Relaxed structures from a DFT study of Sc on In's site at the inversion domain boundary of the type IDB* on (10-10) in InN (P63mc)

They can include metastable forms and reference structures, such as a clean host or a free molecule. Learned potentials proposed many of the starting structures, and made any amorphous part.

A guest at one site (In143N144Sc), relaxed in r2SCAN:
288
Lattice="10.6427 0 0 0 11.4441 0 0 0 36.9844" pbc="T T T"
In 0.008 0.013 0.975
In 3.541 0.013 0.975
In 7.096 0.011 0.971
N 0.004 3.56 0.969
N 3.545 3.56 0.969
N 7.096 3.563 0.967
In 0.004 5.733 0.97
In 3.545 5.733 0.97
In 7.096 5.734 0.969
N 0.002 9.285 0.968
N 3.547 9.285 0.968
N 7.096 9.284 0.967
N 1.774 0.68 2.038
N 5.321 0.702 1.991
N 8.87 0.702 1.991
In 1.774 2.856 1.989
In 5.322 2.872 1.989
In 8.87 2.872 1.989
N 1.774 6.431 1.995
N 5.321 6.423 1.991
N 8.87 6.423 1.991
In 1.774 8.603 2.002
In 5.322 8.594 1.99
In 8.87 8.594 1.99
Sc 1.774 0.019 4.039
In 5.315 0.014 4.043
In 8.876 0.014 4.043
N 1.774 3.557 4.038
N 5.319 3.561 4.04
N 8.872 3.561 4.04
In 1.774 5.728 4.04
In 5.319 5.734 4.041
In 8.872 5.734 4.042
N 5.321 9.286 4.038
N 8.87 9.286 4.038
N 1.774 9.353 4.038
N 0.041 0.679 5.035
N 3.508 0.679 5.035
In 0.011 8.6 5.047
In 3.538 8.6 5.047
N 7.096 0.7 5.058
In 0.001 2.852 5.052
In 3.548 2.852 5.052
In 7.096 2.868 5.053
N 0.004 6.431 5.058
N 3.544 6.431 5.058
N 7.096 6.421 5.06
In 7.096 8.59 5.053
In 0.002 0.016 7.106
In 3.546 0.016 7.106
In 7.096 0.013 7.115
N 0 3.57 7.098
N 3.548 3.57 7.098
N 7.095 3.571 7.102
In 0.001 5.736 7.113
In 3.547 5.736 7.113
In 7.095 5.736 7.117
N 0.001 9.294 7.101
N 3.547 9.294 7.101
N 7.095 9.293 7.102
N 1.774 0.69 8.105
N 5.319 0.689 8.102
N 8.872 0.689 8.102
In 1.774 2.896 8.101
In 5.321 2.896 8.101
In 8.87 2.896 8.101
N 1.774 6.41 8.106
N 5.32 6.41 8.106
N 8.871 6.41 8.106
In 1.774 8.619 8.103
In 5.32 8.617 8.1
In 8.871 8.617 8.1
In 1.774 0.669 10.265
In 5.32 0.668 10.265
In 8.87 0.668 10.265
N 1.774 2.877 10.262
N 5.321 2.875 10.262
N 8.869 2.875 10.262
In 1.774 6.391 10.268
In 5.321 6.392 10.267
In 8.869 6.392 10.267
N 1.774 8.598 10.264
N 5.321 8.599 10.262
N 8.869 8.599 10.262
In 0 3.551 11.254
In 3.548 3.551 11.254
In 7.095 3.551 11.253
N 0 5.716 11.269
N 3.548 5.716 11.269
N 7.095 5.716 11.268
In 0 9.273 11.254
In 3.548 9.273 11.254
In 7.095 9.273 11.253
N 0 11.438 11.268
N 3.547 11.438 11.268
N 7.095 11.439 11.265
In 0 0.698 13.318
In 3.547 0.698 13.318
In 7.095 0.697 13.316
N 0 2.865 13.311
N 3.548 2.865 13.311
N 7.095 2.865 13.31
In 0 6.42 13.319
In 3.548 6.42 13.319
In 7.095 6.42 13.318
N 0 8.587 13.311
N 3.548 8.587 13.311
N 7.095 8.587 13.31
N 1.774 0.003 14.335
N 5.322 0.003 14.335
N 8.869 0.003 14.335
In 1.774 3.553 14.333
In 5.321 3.553 14.333
In 8.869 3.553 14.333
N 1.774 5.725 14.336
N 5.321 5.725 14.336
N 8.869 5.725 14.336
In 1.774 9.275 14.333
In 5.321 9.275 14.333
In 8.869 9.275 14.333
In 1.774 0.694 16.385
In 5.321 0.694 16.384
In 8.869 0.694 16.384
N 1.774 2.865 16.383
N 5.321 2.865 16.383
N 8.869 2.865 16.383
In 1.774 6.416 16.385
In 5.321 6.416 16.385
In 8.869 6.416 16.385
N 1.774 8.587 16.384
N 5.321 8.587 16.383
N 8.869 8.587 16.383
N 0 0.004 17.408
N 3.548 0.004 17.408
N 7.095 0.003 17.408
In 0 3.555 17.407
In 3.548 3.555 17.407
In 7.095 3.555 17.407
N 0 5.725 17.408
N 3.548 5.725 17.408
N 7.095 5.725 17.408
In 0 9.277 17.407
In 3.548 9.277 17.407
In 7.095 9.277 17.407
In 0 0.694 19.457
In 3.547 0.694 19.457
In 7.095 0.694 19.457
N 0 2.865 19.456
N 3.547 2.865 19.456
N 7.095 2.865 19.456
In 0 6.416 19.457
In 3.547 6.416 19.457
In 7.095 6.416 19.457
N 0 8.587 19.456
N 3.547 8.587 19.456
N 7.095 8.587 19.456
N 1.774 0.004 20.481
N 5.321 0.004 20.481
N 8.869 0.004 20.481
In 1.774 3.555 20.48
In 5.321 3.555 20.48
In 8.869 3.555 20.48
N 1.774 5.726 20.481
N 5.321 5.726 20.481
N 8.869 5.726 20.481
In 1.774 9.277 20.48
In 5.321 9.277 20.48
In 8.869 9.277 20.48
In 1.774 0.692 22.532
In 5.321 0.693 22.532
In 8.869 0.693 22.532
N 1.774 2.864 22.529
N 5.321 2.864 22.529
N 8.869 2.864 22.529
In 1.774 6.415 22.532
In 5.321 6.415 22.532
In 8.869 6.415 22.532
N 1.774 8.586 22.529
N 5.321 8.586 22.529
N 8.869 8.586 22.529
In 0 3.559 23.546
In 3.548 3.559 23.546
In 7.095 3.559 23.546
In 0 9.281 23.546
In 3.548 9.281 23.546
In 7.095 9.281 23.546
N 0 0.005 23.554
N 3.547 0.005 23.554
N 7.095 0.005 23.554
N 0 5.727 23.554
N 3.547 5.727 23.554
N 7.095 5.727 23.554
In 0 0.69 25.612
In 3.548 0.69 25.612
In 7.095 0.69 25.612
N 0 2.856 25.596
N 3.548 2.856 25.596
N 7.095 2.856 25.596
In 0 6.413 25.611
In 3.548 6.413 25.611
In 7.095 6.413 25.611
N 0 8.578 25.596
N 3.548 8.578 25.596
N 7.095 8.578 25.596
N 1.774 0.016 26.603
N 5.321 0.016 26.604
N 8.869 0.016 26.604
In 1.774 3.531 26.597
In 5.321 3.531 26.598
In 8.869 3.531 26.598
N 1.774 5.738 26.603
N 5.321 5.738 26.603
N 8.869 5.738 26.603
In 1.774 9.253 26.598
In 5.321 9.253 26.598
In 8.869 9.253 26.598
In 1.774 0.034 28.765
In 5.322 0.034 28.765
In 8.869 0.034 28.765
N 1.774 3.549 28.759
N 5.322 3.549 28.759
N 8.869 3.549 28.759
In 1.774 5.756 28.764
In 5.322 5.756 28.765
In 8.869 5.756 28.765
N 1.774 9.271 28.759
N 5.322 9.271 28.759
N 8.869 9.271 28.759
N 0 0.709 29.766
N 3.548 0.709 29.766
N 7.095 0.709 29.767
In 0 2.874 29.751
In 3.548 2.874 29.751
In 7.095 2.874 29.751
N 0 6.431 29.765
N 3.548 6.431 29.765
N 7.095 6.431 29.766
In 0 8.596 29.751
In 3.548 8.596 29.751
In 7.095 8.596 29.751
In 0 0.006 31.816
In 3.548 0.006 31.816
In 7.095 0.006 31.818
N 0 3.56 31.808
N 3.548 3.56 31.808
N 7.096 3.56 31.808
In 0 5.728 31.815
In 3.548 5.728 31.815
In 7.095 5.728 31.816
N 0 9.282 31.808
N 3.548 9.282 31.808
N 7.096 9.282 31.809
N 1.774 0.701 32.834
N 5.321 0.7 32.835
N 8.87 0.7 32.835
In 1.774 2.872 32.829
In 5.322 2.872 32.83
In 8.87 2.872 32.83
N 1.774 6.423 32.832
N 5.322 6.423 32.833
N 8.869 6.423 32.833
In 1.774 8.594 32.83
In 5.321 8.594 32.831
In 8.87 8.594 32.831
In 1.774 0.009 34.884
In 5.321 0.009 34.885
In 8.871 0.009 34.885
N 1.774 3.561 34.879
N 5.321 3.561 34.881
N 8.87 3.561 34.881
In 1.774 5.732 34.881
In 5.321 5.732 34.882
In 8.87 5.732 34.882
N 1.774 9.283 34.88
N 5.321 9.283 34.881
N 8.87 9.283 34.881
N 0.002 0.7 35.91
N 3.547 0.7 35.91
N 7.096 0.7 35.906
In 0.001 2.871 35.904
In 3.547 2.871 35.904
In 7.096 2.871 35.904
N 0.001 6.422 35.905
N 3.547 6.422 35.905
N 7.096 6.423 35.904
In 0.001 8.593 35.906
In 3.547 8.593 35.906
In 7.096 8.594 35.903

A guest at one site (In143N144Sc), relaxed in r2SCAN:
288
Lattice="10.6427 0 0 0 11.4441 0 0 0 36.9844" pbc="T T T"
In 0.011 0.019 0.973
In 3.537 0.019 0.973
In 7.095 0.008 0.968
N 0.04 3.538 0.99
N 3.508 3.538 0.99
N 7.095 3.559 0.969
In 0 5.715 0.967
In 3.548 5.715 0.967
In 7.095 5.731 0.967
N 0.004 9.291 0.969
N 3.544 9.29 0.969
N 7.095 9.28 0.967
N 5.321 0.699 1.988
N 8.869 0.699 1.988
N 1.774 0.769 1.989
Sc 1.774 2.877 1.988
In 5.314 2.871 1.985
In 8.876 2.871 1.985
N 1.774 6.415 1.989
N 5.319 6.419 1.987
N 8.872 6.419 1.987
In 1.774 8.584 1.987
In 5.318 8.591 1.986
In 8.872 8.591 1.986
In 1.774 0.02 4.026
In 5.321 0.011 4.038
In 8.869 0.011 4.038
N 1.774 3.539 3.988
N 5.321 3.561 4.035
N 8.869 3.561 4.035
In 1.774 5.717 4.039
In 5.321 5.732 4.039
In 8.869 5.732 4.039
N 1.774 9.291 4.031
N 5.32 9.282 4.035
N 8.87 9.282 4.035
In 0.007 2.868 5.044
In 3.541 2.868 5.044
In 7.095 2.866 5.049
In 0.003 8.588 5.049
In 3.544 8.588 5.049
N 0.001 0.699 5.058
N 3.546 0.699 5.058
N 7.095 0.698 5.06
N 0.003 6.419 5.058
N 3.544 6.419 5.058
N 7.095 6.421 5.059
In 7.095 8.589 5.051
In 0.001 0.012 7.113
In 3.546 0.012 7.113
In 7.095 0.013 7.116
N 0.001 3.569 7.095
N 3.546 3.569 7.095
N 7.095 3.569 7.099
In 0.001 5.735 7.115
In 3.547 5.735 7.115
In 7.095 5.734 7.116
N 0 9.291 7.1
N 3.547 9.291 7.099
N 7.095 9.292 7.101
N 1.774 0.687 8.107
N 5.32 0.687 8.106
N 8.87 0.687 8.106
In 1.774 2.894 8.099
In 5.32 2.894 8.098
In 8.87 2.894 8.098
N 1.774 6.409 8.108
N 5.321 6.409 8.107
N 8.869 6.409 8.107
In 1.774 8.617 8.102
In 5.321 8.617 8.101
In 8.869 8.617 8.101
In 1.773 0.67 10.268
In 5.321 0.671 10.267
In 8.869 0.671 10.267
N 1.773 2.878 10.261
N 5.32 2.878 10.26
N 8.869 2.878 10.26
In 1.773 6.392 10.269
In 5.321 6.392 10.268
In 8.869 6.392 10.268
N 1.773 8.599 10.263
N 5.321 8.599 10.262
N 8.869 8.599 10.262
In 0 3.552 11.253
In 3.547 3.552 11.253
In 7.095 3.552 11.252
N 0 5.718 11.27
N 3.547 5.718 11.27
N 7.095 5.718 11.269
In 0 9.275 11.254
In 3.547 9.275 11.254
In 7.095 9.275 11.253
N 0 11.44 11.269
N 3.547 11.44 11.269
N 7.095 11.44 11.268
In 0 0.7 13.319
In 3.547 0.7 13.319
In 7.095 0.7 13.318
N 0 2.867 13.311
N 3.547 2.867 13.311
N 7.095 2.867 13.31
In -0.001 6.422 13.319
In 3.547 6.422 13.319
In 7.095 6.422 13.319
N -0.001 8.589 13.312
N 3.547 8.589 13.311
N 7.095 8.589 13.311
N 1.773 0.005 14.336
N 5.321 0.005 14.336
N 8.868 0.005 14.336
In 1.773 3.555 14.333
In 5.321 3.555 14.333
In 8.868 3.555 14.333
N 1.773 5.727 14.337
N 5.321 5.727 14.336
N 8.868 5.727 14.336
In 1.773 9.278 14.334
In 5.321 9.278 14.333
In 8.868 9.278 14.333
In 1.773 0.697 16.386
In 5.321 0.697 16.386
In 8.868 0.697 16.386
N 1.773 2.867 16.384
N 5.321 2.867 16.383
N 8.868 2.867 16.383
In 1.773 6.419 16.386
In 5.321 6.419 16.386
In 8.868 6.419 16.386
N 1.773 8.589 16.384
N 5.321 8.589 16.384
N 8.868 8.589 16.384
N -0.001 0.006 17.409
N 3.547 0.006 17.409
N 7.095 0.006 17.409
In -0.001 3.557 17.408
In 3.547 3.557 17.408
In 7.095 3.557 17.408
N -0.001 5.728 17.409
N 3.547 5.728 17.409
N 7.095 5.728 17.409
In -0.001 9.279 17.408
In 3.547 9.279 17.408
In 7.095 9.279 17.408
In -0.001 0.696 19.458
In 3.547 0.696 19.458
In 7.095 0.696 19.458
N -0.001 2.867 19.457
N 3.547 2.867 19.457
N 7.095 2.867 19.457
In -0.001 6.418 19.458
In 3.547 6.418 19.458
In 7.095 6.418 19.458
N -0.001 8.589 19.457
N 3.547 8.589 19.457
N 7.095 8.589 19.457
N 1.773 0.006 20.482
N 5.321 0.006 20.482
N 8.868 0.006 20.482
In 1.773 3.557 20.48
In 5.321 3.557 20.48
In 8.868 3.557 20.48
N 1.773 5.728 20.482
N 5.321 5.728 20.482
N 8.868 5.728 20.482
In 1.773 9.279 20.48
In 5.321 9.279 20.48
In 8.868 9.279 20.48
In 1.773 0.694 22.533
In 5.321 0.694 22.533
In 8.868 0.694 22.533
N 1.773 2.866 22.53
N 5.321 2.866 22.53
N 8.868 2.866 22.53
In 1.773 6.416 22.533
In 5.321 6.416 22.533
In 8.868 6.416 22.533
N 1.773 8.588 22.53
N 5.321 8.588 22.53
N 8.868 8.588 22.53
In 0 3.56 23.547
In 3.547 3.56 23.547
In 7.095 3.56 23.547
In 0 9.282 23.547
In 3.547 9.282 23.547
In 7.095 9.282 23.547
N 0 0.006 23.555
N 3.547 0.006 23.555
N 7.095 0.006 23.555
N -0.001 5.728 23.555
N 3.547 5.728 23.555
N 7.095 5.728 23.555
In 0 0.691 25.612
In 3.547 0.691 25.612
In 7.095 0.691 25.612
N 0 2.856 25.597
N 3.547 2.856 25.597
N 7.095 2.856 25.597
In 0 6.413 25.612
In 3.547 6.413 25.612
In 7.095 6.413 25.612
N 0 8.578 25.597
N 3.547 8.578 25.597
N 7.095 8.578 25.597
N 1.773 0.016 26.604
N 5.321 0.016 26.604
N 8.869 0.016 26.604
In 1.773 3.531 26.598
In 5.321 3.531 26.599
In 8.868 3.531 26.599
N 1.773 5.738 26.604
N 5.321 5.738 26.604
N 8.869 5.738 26.604
In 1.774 9.253 26.598
In 5.321 9.253 26.598
In 8.869 9.253 26.598
In 1.774 0.034 28.765
In 5.322 0.034 28.765
In 8.869 0.034 28.765
N 1.774 3.548 28.76
N 5.322 3.548 28.76
N 8.869 3.548 28.76
In 1.774 5.756 28.765
In 5.321 5.756 28.765
In 8.869 5.756 28.766
N 1.774 9.271 28.759
N 5.322 9.27 28.759
N 8.869 9.27 28.759
N 0 0.708 29.766
N 3.548 0.708 29.766
N 7.095 0.708 29.767
In 0 2.873 29.752
In 3.548 2.873 29.752
In 7.095 2.873 29.753
N 0 6.43 29.766
N 3.548 6.43 29.766
N 7.095 6.43 29.767
In 0 8.596 29.751
In 3.548 8.595 29.751
In 7.095 8.595 29.752
In 0 0.004 31.816
In 3.548 0.004 31.816
In 7.095 0.005 31.817
N 0 3.559 31.809
N 3.547 3.559 31.809
N 7.095 3.558 31.812
In 0 5.726 31.816
In 3.547 5.726 31.816
In 7.095 5.726 31.817
N 0 9.281 31.808
N 3.548 9.281 31.808
N 7.095 9.281 31.809
N 1.774 0.699 32.832
N 5.321 0.699 32.834
N 8.869 0.699 32.834
In 1.774 2.871 32.832
In 5.32 2.87 32.833
In 8.87 2.87 32.833
N 1.774 6.422 32.833
N 5.321 6.421 32.833
N 8.869 6.421 32.833
In 1.774 8.593 32.83
In 5.321 8.592 32.83
In 8.869 8.592 32.83
In 1.774 0.008 34.881
In 5.32 0.007 34.884
In 8.871 0.007 34.884
N 1.774 3.56 34.881
N 5.319 3.559 34.884
N 8.872 3.559 34.884
In 1.774 5.73 34.882
In 5.321 5.729 34.882
In 8.87 5.73 34.882
N 1.774 9.281 34.881
N 5.32 9.28 34.881
N 8.87 9.28 34.881
N 0.001 0.7 35.904
N 3.547 0.7 35.904
N 7.095 0.698 35.903
In 0.002 2.871 35.913
In 3.546 2.871 35.913
In 7.095 2.868 35.904
N 0 6.419 35.907
N 3.548 6.419 35.907
N 7.095 6.42 35.903
In 0.001 8.592 35.906
In 3.547 8.592 35.906
In 7.095 8.591 35.902

A guest at one site (In143N144Sc), relaxed in r2SCAN:
288
Lattice="10.6427 0 0 0 11.4441 0 0 0 36.9844" pbc="T T T"
Sc 0 0.019 0.966
In 3.541 0.014 0.969
In 7.102 0.014 0.969
N 0 3.557 0.965
N 3.545 3.561 0.967
N 7.098 3.561 0.967
In 0 5.727 0.966
In 3.545 5.734 0.967
In 7.098 5.734 0.967
N 3.548 9.286 0.966
N 7.096 9.286 0.966
N 0 9.355 0.965
N 1.734 0.68 1.963
N 5.322 0.701 1.985
N 8.909 0.68 1.964
In 1.774 2.856 1.986
In 5.322 2.872 1.987
In 8.869 2.856 1.986
N 1.77 6.432 1.986
N 5.322 6.422 1.987
N 8.873 6.432 1.986
In 1.764 8.605 1.98
In 5.322 8.594 1.986
In 8.88 8.605 1.98
In 1.772 0.015 4.027
In 5.322 0.012 4.036
In 8.871 0.015 4.027
N 1.774 3.562 4.031
N 5.322 3.563 4.036
N 8.869 3.562 4.031
In 1.773 5.735 4.034
In 5.322 5.734 4.038
In 8.87 5.735 4.034
N 1.773 9.286 4.034
N 5.322 9.285 4.035
N 8.87 9.287 4.034
In 3.546 8.59 5.049
In 7.097 8.59 5.049
N 0 0.701 5.057
N 3.545 0.7 5.054
N 7.098 0.7 5.054
In 0 2.869 5.051
In 3.547 2.868 5.05
In 7.096 2.868 5.05
N 0 6.422 5.058
N 3.547 6.422 5.058
N 7.097 6.422 5.058
In 0 8.591 5.051
In 0 0.014 7.113
In 3.547 0.013 7.112
In 7.097 0.013 7.112
N 0 3.571 7.1
N 3.547 3.57 7.1
N 7.096 3.57 7.1
In 0 5.736 7.115
In 3.547 5.736 7.115
In 7.096 5.736 7.115
N 0 9.293 7.101
N 3.547 9.292 7.1
N 7.096 9.292 7.1
N 1.774 0.688 8.105
N 5.322 0.688 8.103
N 8.869 0.688 8.105
In 1.774 2.895 8.101
In 5.322 2.895 8.1
In 8.869 2.895 8.101
N 1.774 6.41 8.107
N 5.322 6.41 8.106
N 8.869 6.41 8.107
In 1.774 8.618 8.102
In 5.322 8.618 8.1
In 8.869 8.618 8.102
In 1.774 0.669 10.267
In 5.322 0.668 10.265
In 8.869 0.669 10.267
N 1.774 2.876 10.262
N 5.321 2.875 10.261
N 8.869 2.876 10.262
In 1.774 6.391 10.268
In 5.322 6.391 10.267
In 8.869 6.391 10.268
N 1.774 8.598 10.263
N 5.321 8.598 10.262
N 8.869 8.598 10.263
In 0 3.55 11.254
In 3.548 3.55 11.254
In 7.095 3.55 11.254
N 0 5.716 11.269
N 3.548 5.716 11.269
N 7.095 5.716 11.269
In 0 9.273 11.254
In 3.548 9.273 11.254
In 7.095 9.273 11.254
N 0 11.438 11.268
N 3.548 11.438 11.268
N 7.095 11.438 11.268
In 0 0.697 13.319
In 3.548 0.697 13.318
In 7.095 0.697 13.318
N 0 2.864 13.311
N 3.548 2.864 13.311
N 7.095 2.864 13.311
In 0 6.419 13.319
In 3.548 6.419 13.319
In 7.095 6.419 13.319
N 0 8.586 13.311
N 3.548 8.586 13.311
N 7.095 8.586 13.311
N 1.774 0.002 14.336
N 5.322 0.002 14.336
N 8.869 0.002 14.336
In 1.774 3.552 14.333
In 5.322 3.552 14.333
In 8.869 3.552 14.333
N 1.774 5.724 14.336
N 5.322 5.724 14.336
N 8.869 5.724 14.336
In 1.774 9.274 14.333
In 5.322 9.274 14.333
In 8.869 9.274 14.333
In 1.774 0.693 16.385
In 5.322 0.693 16.385
In 8.869 0.693 16.385
N 1.774 2.863 16.384
N 5.322 2.863 16.384
N 8.869 2.863 16.384
In 1.774 6.415 16.386
In 5.322 6.415 16.385
In 8.869 6.415 16.385
N 1.774 8.585 16.384
N 5.322 8.585 16.384
N 8.869 8.585 16.384
N 0 0.002 17.409
N 3.548 0.002 17.409
N 7.095 0.002 17.409
In 0 3.553 17.408
In 3.548 3.553 17.408
In 7.095 3.553 17.408
N 0 5.724 17.409
N 3.548 5.724 17.409
N 7.095 5.724 17.409
In 0 9.275 17.408
In 3.548 9.275 17.408
In 7.095 9.275 17.408
In 0 0.692 19.458
In 3.548 0.692 19.458
In 7.095 0.692 19.458
N 0 2.863 19.457
N 3.548 2.863 19.457
N 7.095 2.863 19.457
In 0 6.414 19.458
In 3.548 6.414 19.458
In 7.095 6.414 19.458
N 0 8.585 19.457
N 3.548 8.585 19.457
N 7.095 8.585 19.457
N 1.774 0.002 20.482
N 5.322 0.002 20.482
N 8.869 0.002 20.482
In 1.774 3.554 20.48
In 5.322 3.554 20.48
In 8.869 3.554 20.48
N 1.774 5.724 20.482
N 5.322 5.724 20.482
N 8.869 5.724 20.482
In 1.774 9.276 20.48
In 5.322 9.276 20.48
In 8.869 9.276 20.48
In 1.774 0.691 22.532
In 5.322 0.691 22.532
In 8.869 0.691 22.532
N 1.774 2.863 22.53
N 5.322 2.863 22.53
N 8.869 2.863 22.53
In 1.774 6.413 22.532
In 5.322 6.413 22.532
In 8.869 6.413 22.532
N 1.774 8.585 22.53
N 5.322 8.585 22.53
N 8.869 8.585 22.53
In 0 3.558 23.547
In 3.548 3.558 23.547
In 7.095 3.558 23.547
In 0 9.28 23.547
In 3.548 9.28 23.547
In 7.095 9.28 23.547
N 0 0.003 23.555
N 3.548 0.003 23.555
N 7.095 0.004 23.555
N 0 5.725 23.554
N 3.548 5.726 23.554
N 7.095 5.726 23.554
In 0 0.69 25.612
In 3.548 0.69 25.612
In 7.095 0.69 25.612
N 0 2.855 25.597
N 3.548 2.855 25.597
N 7.095 2.855 25.597
In 0 6.412 25.611
In 3.548 6.412 25.612
In 7.095 6.412 25.612
N 0 8.577 25.597
N 3.548 8.577 25.597
N 7.095 8.577 25.597
N 1.774 0.015 26.604
N 5.322 0.016 26.605
N 8.869 0.015 26.604
In 1.774 3.53 26.598
In 5.322 3.53 26.598
In 8.869 3.53 26.598
N 1.774 5.737 26.603
N 5.322 5.737 26.604
N 8.869 5.737 26.603
In 1.774 9.252 26.598
In 5.322 9.253 26.599
In 8.869 9.252 26.598
In 1.774 0.034 28.765
In 5.322 0.034 28.767
In 8.869 0.034 28.765
N 1.774 3.549 28.759
N 5.322 3.549 28.759
N 8.869 3.549 28.759
In 1.774 5.756 28.764
In 5.322 5.756 28.765
In 8.869 5.756 28.764
N 1.774 9.271 28.759
N 5.322 9.271 28.76
N 8.869 9.271 28.759
N 0 0.709 29.767
N 3.547 0.709 29.768
N 7.096 0.709 29.768
In 0 2.874 29.75
In 3.548 2.874 29.751
In 7.096 2.874 29.751
N 0 6.431 29.765
N 3.548 6.431 29.766
N 7.096 6.431 29.766
In 0 8.597 29.751
In 3.548 8.597 29.752
In 7.096 8.597 29.752
In 0 0.006 31.817
In 3.547 0.006 31.819
In 7.097 0.006 31.819
N 0 3.561 31.807
N 3.547 3.561 31.808
N 7.096 3.561 31.808
In 0 5.729 31.815
In 3.547 5.729 31.816
In 7.096 5.729 31.816
N 0 9.283 31.808
N 3.547 9.283 31.808
N 7.097 9.283 31.808
N 1.773 0.702 32.837
N 5.322 0.702 32.833
N 8.871 0.702 32.837
In 1.773 2.873 32.83
In 5.322 2.873 32.829
In 8.87 2.873 32.83
N 1.774 6.423 32.833
N 5.322 6.424 32.831
N 8.87 6.423 32.833
In 1.773 8.595 32.832
In 5.322 8.596 32.829
In 8.87 8.595 32.832
In 1.767 0.013 34.888
In 5.322 0.011 34.883
In 8.876 0.013 34.888
N 1.771 3.561 34.881
N 5.322 3.564 34.879
N 8.873 3.561 34.881
In 1.771 5.733 34.883
In 5.322 5.734 34.881
In 8.872 5.733 34.883
N 1.773 9.286 34.88
N 5.322 9.284 34.879
N 8.87 9.286 34.88
N 3.547 0.703 35.903
N 7.096 0.703 35.903
In 0 2.857 35.902
In 3.548 2.873 35.902
In 7.096 2.873 35.902
N 0 6.432 35.907
N 3.547 6.424 35.903
N 7.096 6.424 35.903
In 0 8.605 35.914
In 3.547 8.596 35.902
In 7.096 8.596 35.902
N 0 0.68 35.95
